Computed values

formula & symmetry & system & functional & remark & result \\
\hline
intermediate in the aqueous oxidation of the Si-Si bond of SiH(OH)-SiH2 in the ring SiH(OH)(SiH2)3 (a cluster model of amorphous silicon) by peracetic acid & - & 3 further explicit waters, etchant at 1 mol/L, multistep oxidation; at this point: adduct & ωB97M-V/SMD//B3LYP-D4 & - & bond order (Wiberg) of the Si–Si linkage to the departing fragment 0.88; intrinsic atomic orbital partial charge on the central silicon atom 0.87 e; IAO charge q(Si) of the leaving atom 0.13 e \\
BN & F-43m & C on B's site, in its lowest form at each charge & DFT (r2SCAN) & not checked against measurements & ΔV_rel (q = +1, EF = EV) -1.1 Å^3; relaxation volume (charge state +1, electron reservoir at the CBM) -0.6 Å^3; dE_f/dε_∥ ((001) biaxial strain, tension positive, charge state +1, EF = E_VBM) 43 meV/%; formation energy strain slope, uniaxial tension ∥ [110], q = +1, EF − E_VBM = 0 22 meV/% \\
the gas-phase dissociative ionization e⁻ + MoI3 → MoI2⁺ + I + 2 e⁻ & - & - & CCSD(T)//ωB97X-D3(BJ) & not checked against measurements; includes a large, rough spin-orbit shift & thermodynamic threshold (T = 0 K) 10.62 eV \\
N on O's site in amorphous In-Ga-Zn oxide (In:Ga:Zn = 4:2:3) & - & at an O site originally bonded to In at 2.07 Å, In at 2.10 Å, In at 2.17 Å & HISS & a learned potential made the glass; not checked against measurements, and a related check on crystals missed; a single hole may be bound too weakly; one site in one model & trap depth Ec − Et (+1/0) 1.04 eV; trap depth Ec − Et (0/-1) 0.51 eV; trap level Et − Ev (+1/0) 2.11 eV; trap level Et − Ev (0/-1) 2.64 eV \\